Calculated properties

moly disilicide in No. 139, free-standing 0.78 nm thick (001) film, 6 atomic layers, Si termination top and bottom, bulk-truncated d_12(Si–Mo) = 1.29 Å, ordered O adatoms (9.7 nm⁻²) on the top face only
functional: DFT (r2SCAN)
remark: partly reconstructed from the ideal cut
density of states at the Fermi level (per atom of the conductor): 0.309 states/(eV atom)

niobium disilicide in No. 180, randomly placed Nb vacancies, concentration 10% on the niobium sublattice, 3.2 per 100 sites overall
functional: r²SCAN on PBEsol geometries
density of states at the Fermi level: 0.28 states/(eV atom)

amorphous Zr2Si, melt-quenched
functional: LDA on PBEsol geometries
remark: a learned potential made the glass
density of states at the Fermi level: 0.82 states/(eV atom)
energy above the I4/mcm crystal: 0.281 eV/atom

tantalum monophosphide in No. 109, free-standing 0.43 nm thick (112) film, asymmetric slab of 4 atomic layers, Ta-terminated top surface
functional: RPBE on rescaled r²SCAN geometries
density of states at the Fermi level: 0.0829 states/(eV atom)

trimolybdenum silicide in No. 223, free-standing 0.67 nm thick (100) film, 5 atomic layers thick, with two Mo/Si-terminated surfaces
functional: DFT (r2SCAN)
density of states at the Fermi level: 0.748 states/(eV atom)

iridium in No. 225, randomly placed P atoms on Ir sites, N_defects/N_sites = 2.9/100
functional: r²SCAN on PBEsol geometries
density of states at the Fermi level: 0.86 states/(eV atom)

vanadium disilicide in No. 180, randomly placed V vacancies, concentration 17% on the vanadium sublattice, 5.8 per 100 sites overall
functional: LDA on PBEsol geometries
density of states at the Fermi level: 0.41 states/(eV atom)

tantalum(III) nitride in No. 187, free-standing 0.92 nm diameter [2-1-10] nanowire, modeled as a periodic Ta9N9 cell of 18 atoms
functional: DFT (r2SCAN)
remark: magnetic here, unlike the bulk, perhaps spuriously; functionals differ widely on its moments
density of states at the Fermi level: 0.257 states/(eV atom)